Calculated properties

Na2La2SeS3 [No. 8] | PBEsol+D3(BJ) | volume per atom 24.2 Å^3/atom
B4NAs3 [No. 38] | GFN1-xTB (tight binding) | volume per atom 11.3 Å^3/atom